Simulation summary

SrMgSn2 [P4/mmm] by DFT-r2SCAN -> reflectance (450 nm) 63 %, reflectance (550 nm) 67 %, reflectance (633 nm) 71 %, reflectance (650 nm) 72 %
Y2GaSi3 [Imm2] by DFT-r2SCAN -> reflectance (450 nm) 50 %, reflectance (550 nm) 55 %, reflectance (633 nm) 56 %, reflectance (650 nm) 56 %